Q: What does BLYP give for Os1 P1 Ti1 (space group P-62m, No. 189)?
A: The average DOS within approximately ±0.2 eV of the Fermi level is 0.731 states/eV per atom.